Computed values

Q: What does RPBE//rev-vdW-DF2 give for the elementary step MoCl<sub>5</sub>* → MoCl<sub>4</sub>* + Cl* on Al-covered Mo(110) with 14.3 preadsorbed Al atoms per nm² (surface cell area 1.12 nm²) (remark: the clean surface's value is doubtful; the top lies below the separated reactants or products)?
A: The energy of the transition state less that on the clean surface, both relative to the gas is 1.57 eV.

Q: What does hybrid DFT (HSE06) give for F on O's site next to Ga on Hf's site in HfZrO4 in Pc (polar orthorhombic phase, Hf and Zr in alternate (001) planes, charge +1, spin 1/2, on the O site with 2 Hf and 1 Zr at a mean 2.11 Å, about C1 symmetry, nucleus: Hf with 7 O at 2.01 to 2.40 Å, 2.4 Å from the atom with the most spin) (remark: a lower, rearranged state exists; the isotropic part lacks core polarization)?
A: The isotropic ¹⁷⁷Hf hyperfine coupling a is -10.2 MHz and the axial ¹⁷⁷Hf hyperfine coupling b (A∥ = a + 2b) is -0.68 MHz.

Q: What does DFT-PBEsol give for (Mg, Mo) co-doped monoclinic HfO<sub>2</sub> (P21/c) with 3.12% Mg and 3.12% Mo on the cation sites (0 GPa, Hf<sub>30</sub>MgMoO<sub>64</sub> quasirandom supercell, single configuration) (remark: not checked against measurements)?
A: The energy relative to the polar Pca21 phase is -58.2 meV per formula unit.

Q: What does PBEsol (partly with r²SCAN force constants) + T-matrix and Boltzmann transport give for a Cd dopant on a Si site (Cd<sub>Si</sub>) in β-Si<sub>3</sub>N<sub>4</sub> (direction-averaged, q = -2, n<sub>def</sub> = 1e20 cm⁻³, carrier-phonon scattering not included) (remark: the same calculation in r2SCAN missed its lab check on dopants that give free carriers; the defect's scattering is probably a little low; this method makes the pure crystal's conductivity far too high; a defect's relative effect may be much too large)?
A: The reduction of the lattice thermal conductivity at 300 K is 72 %.

Task: estimate the DFT-PBEsol result for the band of the C-C stretch of CH3 bonded to C (mixed with the skeletal bend at C bonded to three C and Hf; one mode per cell) at the reacting site after the step O-H* + Hf(MeCp)2Me(OMe) → O-Hf(MeCp)2(OMe)* + CH4 on alpha-cristobalite SiO<sub>2</sub> (101) surface carrying 4.9 × 10¹⁴ single silanols/cm² (cell area 1.6 nm²) (remark: another conformer than in r2SCAN+rVV10; the product may have lower forms).
Answer: mean length of the stretching bonds 1.489 Å

Q: What does DD-r²SCAN + one-dimensional multiphonon theory with HSE06 coupling give for a C–Au defect pair (C<sub>i</sub>–Au<sub>Si</sub>) in Si (spin-polarized, total moment 2 μB at charge state +1 and 1 μB at charge state 0) (remark: the same atoms are lower as another defect; the spin is unsure; the carrier changes its orbital on the way; from an extrapolated curve; such values missed their lab check badly, and real capture can be far faster)?
A: The direct multiphonon capture cross-section at 300 K (hole capture at charge 0) is 4.3e-14 cm².

Task: estimate the optB86b-vdW on r²SCAN geometries result for Be at a substitutional site (Be<sub>Ir</sub>) in Ir in Fm-3m (remark: not checked against measurements).
Answer: solution energy (against bulk Be) -0.26 eV

Q: What does hybrid DFT (HSE06) give for In on Si's site near the interface of amorphous SiO2 on amorphous InGaZnO4 (1.4 Å into the amorphous SiO2 from interface 1, at a site bonded to 4 O) (remark: one site in one model)?
A: The net spin moment (charge state -1) is 0.00 μB, the length of the In atom's shortest bond, to O (charge state -1) is 1.946 Å and the intrinsic atomic orbital (IAO) charge of the In atom (charge state -1) is 1.24 e.

Q: What does harmonic transition-state theory on optB88-vdW//rev-vdW-DF2 give for the splitting of adsorbed AlH(CH<sub>3</sub>)<sub>2</sub> into adsorbed Al(CH<sub>3</sub>)<sub>2</sub> and one hydrogen adatom on the Al-terminated (001) face of theta-phase CuAl<sub>2</sub> precovered with iodine at an areal density of 6.8 atoms/nm² (surface cell area 1.46 nm²) (remark: the same calculation in rev-vdW-DF2 missed its lab check on clean surfaces' barriers; the surface itself rearranges; the layer rearranges into a higher form than its reference, and a lower one may exist; any barrier to entering the layer is left out)?
A: The log10 of the reaction probability per collision from the gas (300 °C, if the layer doesn't block it) is -1.7.

Task: estimate the r²SCAN+rVV10 result for the Si interstitial (Si<sub>i</sub>) in galena (PbS).
Answer: Bader charge of the Si atom (defect charge +4) 2.66 e and Bader charge of the Si atom (defect charge +2) 1.93 e

Task: estimate the BEEF-vdW + harmonic transition-state theory on rescaled rev-vdW-DF2 geometries and vibrations result for fluorine in-diffusion at the Mo/Si-terminated tetragonal MoSi<sub>2</sub>(110) surface (the most weakly bound atom of an adsorbed layer of 5.6 F atoms/nm² (3 per cell), with the others left on the surface, from its most stable site on the surface to that 2.15 to 4.3 Å deep) (remark: not checked against measurements; a lower route may have been missed; rough, as the saddle is mainly a motion of other atoms; the saddle leads to a state with a displaced host atom).
Answer: log10 of the rate constant in s⁻¹ (200 °C) -44.3, log10 of the rate constant in s⁻¹ (300 °C) -34.5 and log10 of the rate constant in s⁻¹ (400 °C) -27.6

Task: estimate the LAK on r²SCAN geometries result for an O atom (bonded to 1 In and 3 Zn; to 1 In and 2 Zn without the defect; 3.15 Å from the defect) at an O vacancy holding one H (charge -1; as H on metal; the missing O was bonded to 2 In and 2 Zn; nearest metals Zn at 1.8 Å, In at 1.9 Å, In at 1.9 Å, Zn at 2.5 Å and Zn at 3.1 Å) in amorphous In-Ga-Zn oxide (In:Ga:Zn = 5:1:6) (remark: such values missed their lab check; a learned potential made the glass; the structure isn't a minimum in HSE06; metals trap two of the electrons, and in HSE06 such forms are almost never as stable as charge +1).
Answer: quadrupole coupling C_Q of ¹⁷O 4.00 MHz

Q: What does DD-PBE0 on HSE06 geometries give for a Ta dopant on a Ga site (Ta<sub>Ga</sub>) in GaP (charge 0, spin 1, about Td symmetry, nucleus: Ga with 4 P at 2.36 Å, 7.72 Å from the atom with the most spin, mean of 12 alike)?
A: The net spin on the atom (in its Voronoi cell) is 0.002 electrons.

Task: estimate the r²SCAN+rVV10 result for a wurtzite-phase Ga<sub>0.67</sub>Sc<sub>0.33</sub>N (0001) layer between two grounded Re (0001) contacts (thickness: 8 cation planes, alloy ordering: zigzag chains of the minority cation, electrodes: hcp Re strained to the film, domain state: single) (remark: not checked against measurements; an interface reacted).
Answer: out-of-plane electric field in the film (negative if it opposes the polarization) 0.8 MV/cm

Task: estimate the transition-state theory on r²SCAN+rVV10 result for a single Bi adatom on a MoTe<sub>2</sub> monolayer (remark: this method missed its lab check on barriers; only a scale, as the barrier is under 3 kT).
Answer: rate per path of hopping in the easiest direction (25 °C) 1.2e+11 s⁻¹, rate per path of hopping in the easiest direction (100 °C) 1.7e+11 s⁻¹, rate per path of hopping in the easiest direction (250 °C) 2.4e+11 s⁻¹ and rate per path of hopping in the easiest direction (400 °C) 3e+11 s⁻¹

Q: What does rev-vdW-DF2 give for an adlayer of atomic N on Al-terminated Ni2Al3(10-11) (1.21 nm² cell) (remark: the surface itself rearranges)?
A: The work function (10.8 per nm²) is 4.28 eV and the mean Bader charge per adsorbate (10.8 per nm²) is -2.26 e.

Task: estimate the PBE0-D3(BJ) on r²SCAN+rVV10 geometries result for one Cl2 molecule in amorphous SiO<sub>2</sub> with one OH group per six Si atoms (Si<sub>36</sub>O<sub>75</sub>H<sub>6</sub> model) (at one cell's bottleneck, in a ring of 11 Si and 11 O atoms, centred 2.07 Å from the nearest atom of the undisturbed glass, closest contact Cl to O 2.68 Å) (remark: not checked against measurements; the glass is a bond-switching model; counted from a lower form of the glass; a lower path may be missing).
Answer: barrier to permeation (highest point of the easiest path through the glass, relative to the free gas) 2.06 eV and barrier to diffusion (highest point of the easiest path through the glass, relative to the lowest site) 2.33 eV

Q: What does ωB97M-V/SMD//B3LYP-D4 give for aqueous-phase B–O bond scission by H2O, assisted by NH<sub>3</sub>, in the B(OH)F–OSi(OH)<sub>3</sub> cluster model of borosilicate glass (explicit solvation by 3 further H2O, 1 mol dm⁻³ etchant, by an associative mechanism) (remark: this method missed its lab check; in ωB97M-V/SMD it lies below a neighboring minimum, so is no barrier from that side)?
A: The Gibbs energy of the second transition state relative to the separated reactants (H transfer, 25 °C) is 0.1 kJ/mol.

Task: estimate the LAK on r²SCAN geometries result for bulk AlN (P63mc) in which tellurium occupies 2.78% of the nitrogen positions (impurity density 1.3×10²¹ cm⁻³) (neutral dopants repeated periodically, r2SCAN lattice constants of the undoped host, site symmetry m (C<sub>s</sub>), SOC neglected) (remark: not checked against measurements).
Answer: magnetic moment per dopant 1 μB, magnetic moment on Te 0.00 μB and magnetic moment on Te's neighbors 0.14 μB

Task: estimate the transition-state theory on rev-vdW-DF2//r²SCAN+rVV10 result for the reaction CH3* + H* → CH2* + H2(g) (elimination from an adsorbed fragment; the group's H leaves with the other site's H, and its C atom bonds to that site) at two bonded surface atoms (In-CH3 and N-H) on otherwise clean (10-10)-oriented InN surface (1.61 nm² surface cell) (remark: not checked against measurements; other bonds change too).
Answer: log10 of the rate constant of crossing the barrier in s⁻¹ (400 °C) -9.1, log10 of the rate constant of crossing the barrier in s⁻¹ (550 °C) -4.9 and log10 of the rate constant of crossing the barrier in s⁻¹ (700 °C) -2.0

Task: estimate the RPBE result for NbN in Fm-3m (fully relaxed (001)[100] shear deformation) (remark: not checked against measurements; in r2SCAN the structure is unstable, or nearly so, even before it's strained; earlier instabilities weren't tested).
Answer: engineering shear strain at the peak stress 11.3 %

Q: What does r²SCAN+rVV10 give for Ca- and W-codoped o-ZrO<sub>2</sub> (Pca2₁), Ca at 6.25% and W at 6.25% of the cation sublattice (at zero stress, one Zr<sub>28</sub>Ca<sub>2</sub>W<sub>2</sub>O<sub>64</sub> SQS realization, spatially uniform switching, roles of polar and spacer layers exchanged)?
A: The volume per cation site (at the transition state) is 34.22 Å³ and the calculated band gap (at the transition state) is 3.02 eV.

Q: What does DFT (r2SCAN) give for a Si–Mo defect pair (Si<sub>In</sub>–Mo<sub>In</sub>) in bixbyite In<sub>2</sub>O<sub>3</sub> (defect charge +2, C1 point symmetry)?
A: The mean distance from Si to 4 O neighbours (for the defect's Si) is 1.693 Å and the net spin moment is 2 μB.

Task: estimate the harmonic transition-state theory on rev-vdW-DF2 result for the reaction H2O2* → OOH* + H* on Rh(111) precovered with 1.9 (EtCp) per nm² (1.57 nm² cell) (remark: this method missed its lab check on clean surfaces' barriers; may be too fast, as any rise to the separated fragments isn't counted; a reactant or product has no intact minimum).
Answer: log10 of the forward rate constant in s⁻¹ (200 °C) 9.1, log10 of the forward rate constant in s⁻¹ (300 °C) 9.7 and log10 of the forward rate constant in s⁻¹ (400 °C) 10.2

Q: What does HSE06 on r²SCAN geometries give for an O atom (bonded to 3 In and 1 Zn; 2.82 Å from the defect) at an O vacancy (charge +2; the missing O was bonded to 3 In and 1 Zn; nearest metals In at 2.0 Å, Zn at 2.4 Å, In at 2.5 Å, In at 2.6 Å and Zn at 3.2 Å) in a-InZnO (In:Zn = 2:1) (remark: such values missed their lab check; a learned potential made the glass)?
A: The quadrupole coupling C_Q of ¹⁷O is -1.89 MHz.

Task: estimate the B3LYP-D4/C-PCM with no outer waters result for [Y(SO<sub>4</sub>)<sub>2</sub>(H<sub>2</sub>O)<sub>7</sub>]⁻ dissolved in water (capped square antiprismatic, singlet, ligand bound by 2 sulfuryl O; ligand, in any protonation state: sulfate).
Answer: O-H bond length of the most positive H 0.970 Å, zero-point energy 543.0 kJ/mol and coordination number of Y 9

Q: What does r²SCAN+rVV10 give for the adjacent Nb_W–P_S complex in free-standing monolayer 2H-WS<sub>2</sub>?
A: The most stable charge with Fermi level in mid gap is -1 e.

Task: estimate the r²SCAN+rVV10 result for the reaction Si-O + H2 → Si-H + H-O of one molecule with one Si-O bond in vitreous MgSiO<sub>3</sub> (single reaction site chosen for low E<sub>product</sub>, 1.62 Å bond, first shell of attacked Si: 4 O, of leaving O: 1 Si and 2 Mg, θ at O = 91° and 170° relative to the bond) (remark: this method missed its lab check on reaction energies; a learned potential made the glass; other bonds change too; the search is unsure in glasses with a metal).
Answer: reaction energy (from the free gas and the empty glass, negative if favourable) 0.35 eV

Task: estimate the r²SCAN-D4//ωB97X-D3(BJ) result for the gas-phase ligand exchange Pt(CH3)3Cp + Al(CH3)3 → Pt(CH3)4 + Al(CH3)2Cp (remark: not checked against measurements; the saddle lies below the separated products).
Answer: activation enthalpy at 298 K (from separated reactants, singlet path) 34.8 kJ/mol

Task: estimate the r²SCAN+rVV10 result for NH2 adsorbed on bare amorphous HfO2 (coverage 0.84 per nm², intact) (remark: one small patch, and a learned potential made the glass).
Answer: net Bader charge on the adsorbate -0.09 e, vacuum level shift on adsorption -0.46 eV and magnitude of the adsorbate's Hirshfeld spin moment 0.71 μB

Task: estimate the r²SCAN ΔSCF on r²SCAN+rVV10 geometries result for a surface O atom (bonded to 3 Ru, and to Hf of the adsorbate; 0.1 Å above the adsorbate-free surface's top heavy atom) beside intact adsorbed Hf(OtBu)4 on (2×2)-O/Ru(0001) (0.25 ML, hcp hollow) (areal coverage of 0.57 per square nanometer) (remark: its lab check passed, but had no case like this; a bond of the surface opens).
Answer: core-level O 1s binding energy (from the Fermi level, calibrated to one measured line) 530.55 eV

Task: estimate the DFT (r2SCAN) result for C on O's site next to F on O's site in alpha-Al2O3 in R-3c (in its lowest form at each charge) (remark: the supercell may bias an open shell's anisotropy; not checked against measurements).
Answer: slope of the formation energy with tensile biaxial strain in the (001) plane (charge 0) -177 meV/%, slope of the formation energy with tensile strain under uniaxial stress along [100] (charge 0, minimum over orientations) -73 meV/% and slope of the formation energy with tensile strain under uniaxial stress along [100] (charge 0, maximum over orientations) -49 meV/%